Simulation summary

* HfK2Li2Se4 (space group C2/m, No. 12), neutral Li vacancy (V_Li), relative to the pure elements, supercell of 27 atoms: DFT (PBEsol) formation energy 2.79 eV
* Ge2IrLaMg, (100) slab, thickness ≈ 12 Å: HISS WF 3.60 eV
* Ag3S8Zr3 (space group R-3m, No. 166), Sn at the Zr position (Sn_Zr), on 1 of 6 sublattice sites: DFT (PBEsol) substitution energy 3.58 eV
* SrAl2Te4 (space group I422): CAM-B3LYP theoretical largest gap near E_F 4.678 eV, theoretical occupied-unoccupied gap 4.678 eV
* C2NSe3Zr6 (space group C2/m, No. 12), P at the Se position (P_Se) (site 1 of 2), on 1 of 9 sublattice sites: MACE-MPA-0 (machine-learned potential) substitution energy 0.28 eV
* AlGeScSe (space group I-4m2, No. 119): DFT (PBEsol) ΔH_f -0.67 eV/atom
* (010)-oriented Ga2SSeTe surface (space group Cc, No. 9), 6.9 Å thin film: sX-LDA E_vac − E_CBM 4.48 eV
* CaSe4Sr3 (space group Pm-3m, No. 221), Ag at the Sr position (Ag_Sr), on 1 of 12 sublattice sites: DFT (PBEsol) theoretical largest gap near E_F 1.848 eV, theoretical occupied-unoccupied gap 0.000 eV
* (100)-oriented Ag2GeMgO4 surface (space group I-4, No. 82), 12.5 Å thin film: hybrid DFT (HSE06) E_vac − E_CBM 5.19 eV
* CrTi2MoN4 (space group P3m1): DFT (r2SCAN) (remark: doubtful: it includes the strain energy of another functional's geometry) ΔH_f -1.03 eV/atom
* AsCdNTh (space group R-3m, No. 166), neutral As vacancy (V_As), relative to the pure elements, supercell of 32 atoms: SevenNet-l3i5 (machine-learned potential) formation energy 0.49 eV
* (110)-oriented CuGa5Ti4 surface (space group P4/m, No. 83), 13.1 Å thin film: hybrid DFT (HSE06) WF 3.52 eV
* PtS6Sn2 (space group C2/m, No. 12), two-dimensional crystal, 1L: rVV10 cleaving energy 0.38 J m-2
* Ca3RhSr (space group R-3m, No. 166), Zr at the Ca position (Zr_Ca), on 1 of 21 sublattice sites: hybrid DFT (HSE06) mean density of states in a window of roughly ±0.4 eV centred on E_F 0.621 states/eV per atom
* MgOSc2Zr (space group P2/m, No. 10), F at the O position (F_O), on 1 of 6 sublattice sites: BEEF-vdW mean density of states in a window of roughly ±0.4 eV centred on E_F 0.712 states/eV per atom
* As4CaHfY2 (space group P2/m, No. 10): MS-B86bl mean density of states in a window of roughly ±0.4 eV centred on E_F 0.150 states/eV per atom
* At6Rb2Te (space group I4/m, No. 87): MS1 (remark: doubtful: it includes the strain energy of another functional's geometry) ΔH_f -0.97 eV/atom
* PbPt12Sn3 (space group Im-3m, No. 229): DFT (r2SCAN) mean density of states in a window of roughly ±0.4 eV centred on E_F 0.319 states/eV per atom, E_mix (ref. Pt3Sn and Pt3Pb, both Pm-3m) 1.051 meV per atom
* Ir3Mg2Sb, (10-10) slab, around 8 Å in thickness, indices relative to the ordered structure's axes: DFT (PBEsol) mean density of states in a window of roughly ±0.2 eV centred on E_F 0.663 states/eV per atom
* NbRh (space group P4/mmm, No. 123), Pt at the Rh position (Pt_Rh), on 1 of 16 sublattice sites: DFT (r2SCAN) substitution energy -0.64 eV
* HgS5Zn4 (space group I-4, No. 82), neutral Hg-on-S antisite defect (Hg_S) (next to 4 Zn), periodic cell with 30 atoms: DD-PBE0 theoretical largest gap near E_F 2.417 eV
* (100)-oriented Ge2STe2 surface (space group Cmc21, No. 36), 7.7 Å thin film: BEEF-vdW WF 5.25 eV
* (100)-oriented BaNiP2V surface (space group I-4m2, No. 119), 7.7 Å thin film: DFT (PBEsol) theoretical bandgap energy 0.00 eV
* (100)-oriented Cd2S2Se3Zn3 surface (space group Imm2, No. 44), 8.0 Å thin film: hybrid DFT (HSE06) mean distance to the closest neighbouring atom 2.419 angstrom, slab thickness between the outermost nuclei 6.812 angstrom, shortest interatomic distance 2.293 angstrom
* MgInAlO4 (space group Cm), neutral Al vacancy (4-fold site), 28-atom cell: MS0 theoretical largest gap near E_F 1.718 eV, theoretical occupied-unoccupied gap 0.000 eV
* BaMoO8V2 (space group C2/m, No. 12): BEEF-vdW (remark: doubtful) largest local spin magnetic moment μ_spin 1.238 μB
* Al3Ga2Sb5 (space group Cm, No. 8): DFT (PBEsol) ΔH_f -0.11 eV/atom
* BiLa6Sn (space group P4/mmm, No. 123): r²SCAN+SOC mean density of states in a window of roughly ±0.4 eV centred on E_F 1.187 states/eV per atom
* (110)-oriented Cr3V5 surface (space group P4/mmm, No. 123), 10.2 Å thin film: hybrid DFT (HSE06) (remark: doubtful: it includes the strain energy of another functional's geometry) surface energy per unit area 2.97 J m-2
* ZrGaSe (space group P4/nmm): hybrid DFT (HSE06) mean density of states in a window of roughly ±0.4 eV centred on E_F 0.335 states/eV per atom
* Ir2Pt (space group P-3m1): vdW-DF2 mean density of states in a window of roughly ±0.4 eV centred on E_F 1.194 states/eV per atom
* HfIn3Sc2 (space group P4/mmm, No. 123), neutral In vacancy (V_In) (next to 4 In and 8 Sc), periodic cell with 24 atoms: DFT (PBEsol) mean density of states in a window of roughly ±0.4 eV centred on E_F 0.876 states/eV per atom